Computed values

LAK on r²SCAN geometries predicts that a Ga atom (bonded to 4 O; 2.46 Å from the defect) at interstitial H (charge +1; as a hydroxyl; nearest metals Ga at 2.5 Å, In at 2.7 Å, In at 2.9 Å, Zn at 3.1 Å and Ga at 3.1 Å) in In-Ga-Zn oxide (amorphous, 2:3:1 metal atomic ratio) (remark: such values missed their lab check; a learned potential made the glass) has a quadrupole coupling C_Q of ⁷¹Ga of -25.2 MHz.
LAK on r²SCAN geometries gives a Ga atom (bonded to 4 O; 2.62 Å from the defect) at an O vacancy holding one H (charge +1; as H on metal; the missing O was bonded to 3 Ga; nearest metals Ga at 1.9 Å, Ga at 1.9 Å, Ga at 2.6 Å, In at 3.2 Å and Ga at 3.3 Å) in amorphous In-Ga oxide (In:Ga = 1:2) (remark: such values missed their lab check; a learned potential made the glass) a quadrupole coupling C_Q of ⁷¹Ga of 13.7 MHz.
DFT (r2SCAN) predicts that a Ga atom (bonded to 4 O; 3.31 Å from the defect) at interstitial H (charge -1; as a hydroxyl; nearest metals Ga at 2.4 Å, Ga at 2.4 Å, Ga at 2.9 Å, Ga at 3.3 Å and Ga at 3.4 Å) in amorphous Ga2O3 (a-Ga2O3) (remark: such values missed their lab check; a learned potential made the glass; metals trap two of the electrons; includes a lasting rearrangement of the glass) has a quadrupole coupling C_Q of ⁷¹Ga of 9.6 MHz and a field-gradient asymmetry η of 0.54.
DFT (r2SCAN) predicts that a Ga atom (bonded to 4 O; 2.45 Å from the defect) at an O vacancy holding one H (charge -1; as H on metal; the missing O was bonded to 2 In and 1 Ga; nearest metals In at 1.9 Å, Ga at 1.9 Å, In at 2.4 Å, Zn at 2.6 Å and Zn at 3.3 Å) in In-Ga-Zn oxide (amorphous, 2:1:3 metal atomic ratio) (remark: such values missed their lab check; a learned potential made the glass; it may ionize in a larger cell; metals trap two of the electrons, and in HSE06 such forms are almost never as stable as charge +1) has a quadrupole coupling C_Q of ⁷¹Ga of 14.3 MHz and a field-gradient asymmetry η of 0.30.
HSE06 on r²SCAN geometries gives a Ga atom (bonded to 4 O; 3.67 Å from the defect) at an O vacancy (charge 0; the missing O was bonded to 1 In, 1 Ga and 1 Zn; nearest metals Ga at 1.7 Å, Zn at 1.8 Å, Zn at 2.6 Å, In at 2.9 Å and Ga at 3.7 Å) in In-Ga-Zn oxide (amorphous, 2:1:2 metal atomic ratio) (remark: such values missed their lab check; a learned potential made the glass) a quadrupole coupling C_Q of ⁷¹Ga of 18.4 MHz.
HSE06 on r²SCAN geometries predicts that a Ga atom (bonded to 5 O at 1.86 to 2.04 Å) (the lower in coupling of 2 such) in In-Ga-Zn oxide (amorphous, 1:4:1 metal atomic ratio) (melt-quench model no. 4, without defects) (remark: such values missed their lab check; a learned potential made the glass) has a quadrupole coupling C_Q of ⁷¹Ga of -21.0 MHz.
HSE06 on r²SCAN geometries gives a Ga atom (with a share of the trapped electrons; neighbours O at 1.86, 1.91 and 1.93 Å; nearest metal Ga at 2.54 Å; 3.04 Å from the defect) at interstitial H (charge -1; as a hydroxyl; nearest metals Ga at 2.3 Å, Ga at 2.3 Å, Zn at 3.0 Å, Ga at 3.0 Å and Ga at 3.1 Å) in gallium zinc oxide (amorphous, 5 Ga per 1 Zn) (remark: such values missed their lab check; a learned potential made the glass; the structure isn't a minimum in HSE06; metals trap two of the electrons) a quadrupole coupling C_Q of ⁷¹Ga of -18.7 MHz and a field-gradient asymmetry η of 0.42.
LAK on r²SCAN geometries gives a Ga atom (bonded to 5 O; to 4 O without the defect; 3.28 Å from the defect) at an O vacancy (charge 0; the missing O was bonded to 1 Ga and 3 Zn; nearest metals Zn at 1.7 Å, Zn at 1.7 Å, Zn at 1.9 Å, Ga at 2.1 Å and Ga at 3.3 Å) in In-Ga-Zn oxide (amorphous, 1:3:6 metal atomic ratio) (remark: such values missed their lab check; a learned potential made the glass) a quadrupole coupling C_Q of ⁷¹Ga of -27.3 MHz.
DFT (r2SCAN) predicts that a Ga atom (bonded to 4 O at 1.83 to 1.88 Å) in gallium zinc oxide (amorphous, 1 Ga per 5 Zn) (melt-quench model no. 5, without defects) (remark: such values missed their lab check; a learned potential made the glass; the sign means little, as η is near 1) has a quadrupole coupling C_Q of ⁷¹Ga of -8.1 MHz and a field-gradient asymmetry η of 0.97.
HSE06 on r²SCAN geometries gives a Ga atom (bonded to 5 O; 3.26 Å from the defect) at an O vacancy holding one H (charge -1; as H on metal; the missing O was bonded to 1 Ga and 3 Zn; nearest metals Zn at 1.7 Å, Zn at 1.9 Å, Ga at 2.2 Å, Zn at 2.6 Å and Ga at 3.2 Å) in gallium zinc oxide (amorphous, 1 Ga per 1 Zn) (remark: such values missed their lab check; a learned potential made the glass; metals trap two of the electrons) a quadrupole coupling C_Q of ⁷¹Ga of -14.8 MHz.
DFT (r2SCAN) gives a Ga atom (bonded to 4 O at 1.81 to 1.88 Å) in gallium zinc oxide (amorphous, 1 Ga per 2 Zn) (melt-quench model no. 7, without defects) (remark: such values missed their lab check; a learned potential made the glass) a quadrupole coupling C_Q of ⁷¹Ga of -14.3 MHz and a field-gradient asymmetry η of 0.37.
LAK on r²SCAN geometries predicts that a Ga atom (neighbours O at 1.84, 1.90 and 1.90 Å; H at 1.53 Å; nearest metal Ga at 3.00 Å; 1.53 Å from the defect) at interstitial H (charge -1; as H on metal; nearest metals Ga at 1.5 Å, Ga at 2.7 Å, Ga at 2.9 Å, In at 3.2 Å and Ga at 3.3 Å) in indium gallium oxide (amorphous, 1 In per 5 Ga) (remark: such values missed their lab check; a learned potential made the glass; usually not the lowest form at this charge; includes a lasting rearrangement of the glass) has a quadrupole coupling C_Q of ⁷¹Ga of -28.6 MHz and a field-gradient asymmetry η of 0.66.
HSE06 on r²SCAN geometries predicts that a Ga atom (bonded to 4 O at 1.84 to 1.92 Å) in In-Ga-Zn oxide (amorphous, 1:1:4 metal atomic ratio) (melt-quench model no. 5, without defects) (remark: such values missed their lab check; a learned potential made the glass) has a quadrupole coupling C_Q of ⁷¹Ga of -15.2 MHz.
HSE06 on r²SCAN geometries predicts that a Ga atom (bonded to 4 O at 1.80 to 1.86 Å) (the higher in coupling of 2 such) in In-Ga-Zn oxide (amorphous, 1:3:2 metal atomic ratio) (melt-quench model no. 6, without defects) (remark: such values missed their lab check; a learned potential made the glass) has a quadrupole coupling C_Q of ⁷¹Ga of 7.8 MHz.
HSE06 on r²SCAN geometries predicts that a Ga atom (bonded to 5 O; 3.89 Å from the defect) at interstitial H (charge +1; as a hydroxyl; nearest metals Ga at 2.5 Å, In at 2.7 Å, In at 3.0 Å, Zn at 3.0 Å and Ga at 3.1 Å) in In-Ga-Zn oxide (amorphous, 1:2:1 metal atomic ratio) (remark: such values missed their lab check; a learned potential made the glass) has a quadrupole coupling C_Q of ⁷¹Ga of 14.8 MHz.
LAK on r²SCAN geometries gives a Ga atom (bonded to 4 O; to 5 O without the defect; 2.55 Å from the defect) at an O vacancy (charge 0; the missing O was bonded to 1 In and 2 Ga; nearest metals Ga at 1.5 Å, In at 1.6 Å, Ga at 2.6 Å, Ga at 3.3 Å and In at 3.4 Å) in indium gallium oxide (amorphous, 1 In per 1 Ga) (remark: such values missed their lab check; a learned potential made the glass) a quadrupole coupling C_Q of ⁷¹Ga of 29.5 MHz.
LAK on r²SCAN geometries gives a Ga atom (bonded to 4 O; 3.92 Å from the defect) at interstitial H (charge -1; as a hydroxyl; nearest metals Zn at 2.5 Å, In at 2.5 Å, Zn at 2.5 Å, In at 2.6 Å and Zn at 2.6 Å) in amorphous InGaZnO4 cooled from the melt at 3 K/ps (remark: such values missed their lab check; a learned potential made the glass; it may ionize in a larger cell; metals trap two of the electrons, and in HSE06 such forms are almost never as stable as charge +1; includes a lasting rearrangement of the glass) a quadrupole coupling C_Q of ⁷¹Ga of 13.2 MHz.
DFT (r2SCAN) gives a Ga atom (bonded to 4 O and 1 H; to 4 O without the defect; 1.72 Å from the defect) at an O vacancy holding one H (charge +1; as H on metal; the missing O was bonded to 1 In, 1 Ga and 1 Zn; nearest metals Ga at 1.8 Å, Zn at 1.9 Å, In at 2.3 Å, Ga at 3.2 Å and Ga at 3.5 Å) in In-Ga-Zn oxide (amorphous, 3:2:1 metal atomic ratio) (remark: such values missed their lab check; a learned potential made the glass) a quadrupole coupling C_Q of ⁷¹Ga of 14.9 MHz and a field-gradient asymmetry η of 0.17.
LAK on r²SCAN geometries predicts that a Ga atom (bonded to 4 O and 1 H; to 4 O without the defect; 1.97 Å from the defect) at interstitial H (charge -1; as H on metal; nearest metals Zn at 1.9 Å, Ga at 2.0 Å, In at 2.1 Å, In at 3.1 Å and In at 3.1 Å) in In-Ga-Zn oxide (amorphous, 10:1:1 metal atomic ratio) (remark: such values missed their lab check; a learned potential made the glass; usually not the lowest form at this charge) has a quadrupole coupling C_Q of ⁷¹Ga of -9.6 MHz.